hexagonal NaBeAs (P63/mmc, No. 194), (10-10)-plane biaxial strain: +2%
functional: PET-OMAD-S (machine-learned potential)
energy relative to the unstrained structure: 4.779 meV per atom
average in-plane stress (tensile positive): 1.980 GPa

monoclinic TaAs2 (C2/m, No. 12), -1.5% [010] uniaxial strain
functional: PET-OMAD-S (machine-learned potential)
energy relative to the unstrained structure: 1.799 meV per atom
uniaxial stress (tension positive): -2.196 GPa

CePd2Al3In5 (Cm), +3% biaxial strain in the (100) plane, other dimensions held
functional: PET-OMat-S (machine-learned potential)
energy relative to the unstrained structure: 17.30 meV per atom
average in-plane stress (tensile positive): 3.980 GPa

orthorhombic Cu3PSe4 (Pmn21, No. 31), +1% [100] uniaxial strain
functional: r2SCAN
energy relative to the unstrained structure: 0.455 meV per atom
uniaxial stress (tension positive): 0.795 GPa

monoclinic AlNbO4, under uniaxial strain of +1.5% in the [010] direction, other dimensions fixed
functional: r2SCAN+D3(BJ)
energy relative to the unstrained structure: 2.860 meV per atom
uniaxial stress (tension positive): 5.142 GPa

tetragonal PrSCl (P4/nmm, No. 129), sheared by +3.6% between the [110] and [001] axes
functional: PBEsol
remark: doubtful
energy relative to the unstrained structure: 2.910 meV per atom

CuAu-ordered Ga2PAs, (001)-plane biaxial strain: +1%
functional: PET-OMat-S (machine-learned potential)
energy relative to the unstrained structure: 1.521 meV per atom
average in-plane stress (tensile positive): 1.082 GPa

orthorhombic Mn2C (Pnnm, No. 58), -0.8% [010] uniaxial strain
functional: PBEsol
energy relative to the unstrained structure: 0.363 meV per atom
uniaxial stress (tension positive): -1.736 GPa

Sn2SeTe, sheet, -2.4% biaxial strain in its plane
functional: LDA
energy relative to the unstrained structure: 13.85 meV per atom
mean in-plane stress (σxx + σyy)/2 (negative in compression): -4.033 N/m

CaCu4As2 (R-3m), +3.6% shear strain between [11-20] and [1-100]
functional: PET-OMat-S (machine-learned potential)
energy relative to the unstrained structure: 2.852 meV per atom
shearing stress: 1.553 GPa

rhombohedral PbSn4S5 (R-3m, No. 166), under uniaxial strain of +2.4% in the [0001] direction, other dimensions fixed
functional: PET-OMat-S (machine-learned potential)
energy relative to the unstrained structure: 3.322 meV per atom
uniaxial stress (tension positive): 1.765 GPa

In2Ga2SeTe3 (R3m), -3.6% biaxial strain in the (0001) plane, other dimensions held
functional: SevenNet-l3i5 (machine-learned potential)
energy relative to the unstrained structure: 22.71 meV per atom
average in-plane stress (tensile positive): -3.928 GPa

cubic Mg6MnO8 (Fm-3m, No. 225), -1% [001] uniaxial strain
functional: PET-OMat-S (machine-learned potential)
energy relative to the unstrained structure: 0.670 meV per atom
uniaxial stress (tension positive): -2.143 GPa

FeTi2Ga2 (P4/mbm), +1.5% biaxial strain in the (001) plane
functional: PET-OMat-S (machine-learned potential)
energy relative to the unstrained structure: 3.459 meV per atom
average in-plane stress (tensile positive): 2.518 GPa

orthorhombic Sr2Ca2SiGe (Imma, No. 74), (001)-plane biaxial strain: -1.5%
functional: PBEsol
energy relative to the unstrained structure: 2.374 meV per atom
average in-plane stress (tensile positive): -0.812 GPa

orthorhombic TaMoAuAl5 (Pmm2, No. 25), (100)-plane biaxial strain: +0.5%
functional: CHGNet 0.3.0 (machine-learned potential)
remark: doubtful: it relaxed to a cell whose proportions differ from the given one's by over 8%
energy relative to the unstrained structure: 0.116 meV per atom
average in-plane stress (tensile positive): 0.258 GPa

ZnSiO3 (Ibam), +1% uniaxial strain along [001]
functional: PET-OMat-S (machine-learned potential)
energy relative to the unstrained structure: 0.763 meV per atom
uniaxial stress (tension positive): 1.717 GPa

C2H18CdN2O12S2 (P-1), +1.6% biaxial strain in the (001) plane, other dimensions held
functional: r2SCAN+D3(BJ)
energy relative to the unstrained structure: 1.139 meV per atom
average in-plane stress (tensile positive): 1.213 GPa

tetragonal Ti2CuAl2 (I4mm, No. 107), (001)-plane biaxial strain: -2%
functional: EAM (force field)
remark: doubtful: it relaxed to a cell whose proportions differ from the given one's by over 8%
energy relative to the unstrained structure: 3.800 meV per atom
average in-plane stress (tensile positive): -2.033 GPa

L21 MnPd2In, (001)-plane biaxial strain: +3%
functional: SevenNet-l3i5 (machine-learned potential)
energy relative to the unstrained structure: -1.060 meV per atom
average in-plane stress (tensile positive): 0.060 GPa

monoclinic In5GaAs2Sb4 (Cm, No. 8), (010) plane strained biaxially by +1%, remaining dimensions unchanged
functional: PET-OMat-S (machine-learned potential)
energy relative to the unstrained structure: 1.971 meV per atom
average in-plane stress (tensile positive): 0.935 GPa

monoclinic CoCu11 (C2/m, No. 12), (010)-plane biaxial strain: +3%
functional: PBEsol
remark: doubtful
energy relative to the unstrained structure: 17.18 meV per atom

orthorhombic Pd3Cu3Au2 (Cmmm, No. 65), (001)-plane biaxial strain: -1%
functional: EAM (force field)
energy relative to the unstrained structure: 1.083 meV per atom
average in-plane stress (tensile positive): -1.241 GPa

cubic W (Pm-3n, No. 223), +1% [111] uniaxial strain
functional: GFN1-xTB (tight binding)
energy relative to the unstrained structure: 0.447 meV per atom
uniaxial stress (tension positive): 0.803 GPa